DFT results

When LiCuGa2Te4 (I-4) is calculated with r²SCAN+rVV10, the cell volume per atom is 28.0 Å³ per atom. We ran r²SCAN, for the best-conducting or the mean polarisation on Y5Si3H (P63/mcm) (remark: above a zero of ε1 at 0.58 eV that is too damped to count) and found that its lowest plasmon energy (best-conducting or mean polarization) is 14.66 eV. We ran r²SCAN+rVV10 on CsErZnTe3 (Cmcm) and found that its shear modulus is 15 GPa and its Young's modulus of elasticity is 38 GPa. When tsumoite (BiTe) is calculated with r²SCAN+rVV10, the shear modulus is 19 GPa and the Young's modulus of elasticity is 48 GPa.